crystal; system; method; remark; result
amorphous indium-gallium oxide (1:2 In:Ga); In atom (bonded to 5 O at 2.11 to 2.31 Å), non-defective cell, melt-quench realization 6; HSE06 on r²SCAN geometries; "such values missed their lab check, which had only other elements; a learned potential made the glass"; ¹¹⁵In C_Q 354 MHz
amorphous indium-zinc oxide (5:1 In:Zn); "In atom (neighbours O at 2.15, 2.17, 2.21, 2.25 and 2.30 Å; H at 1.88 Å; nearest metal In at 3.07 Å; 1.88 Å from the defect) at an O vacancy holding one H (charge +1; as H on metal; the missing O was bonded to 3 In; nearest metals In at 1.9 Å, In at 2.0 Å, In at 2.1 Å, Zn at 3.5 Å and In at 3.5 Å)"; LAK on r²SCAN geometries; "such values missed their lab check, which had only other elements; a learned potential made the glass"; "¹¹⁵In C_Q -136 MHz; electric-field-gradient (EFG) asymmetry η 0.33"
amorphous mixed oxide of indium, gallium and zinc in the atomic proportions 3:2:1; In atom (bonded to 6 O at 2.07 to 2.43 Å), non-defective cell, melt-quench realization 8; HSE06 on r²SCAN geometries; "such values missed their lab check, which had only other elements; a learned potential made the glass"; ¹¹⁵In C_Q 199 MHz
amorphous In-Ga oxide (In:Ga = 1:1); "In atom (neighbours O at 2.05, 2.14, 2.20 and 2.42 Å; H at 1.74 Å; nearest metal Ga at 3.24 Å; 1.74 Å from the defect) at an O vacancy with one H 2.1 Å away (charge -1; as H on metal; the missing O was bonded to 2 In and 1 Ga; the metals nearest to the vacant site are Ga at 1.6 Å, In at 2.0 Å, In at 2.2 Å, In at 3.7 Å and Ga at 3.7 Å)"; r²SCAN; "such values missed their lab check, which had only other elements; a learned potential made the glass; it may ionize in a larger cell; metals trap two of the electrons, and in HSE06 such forms are almost never as stable as charge +1"; "¹¹⁵In C_Q -435 MHz; electric-field-gradient (EFG) asymmetry η 0.26"